First-principles data

At the transition-state theory on r²SCAN+rVV10 (no better than guessing on published processes) level, the initial uptake of MoO2Cl2 after the inhibitor butanethiol (100 Pa; a layer with a one-molecule gap in each cell wherever it stays) on bare Cu(111) versus amorphous HfO2 with 6.7 OH per nm² (precursor at 10 Pa) (remark: this method missed its lab check on sticking probabilities; first steps on ideal surfaces, not a film's selectivity; one patch of a glass that a learned potential made; the limits are for a further step that takes 1 s or no time; this approach missed its lab check on selectivity) shows a minimum log10 ratio of the uptake rate on Cu(111) to that on HfO2 at 250 °C of -5.8 and an upper limit of log10(R_Cu(111)/R_HfO2) for uptake at 250 °C of 0.0.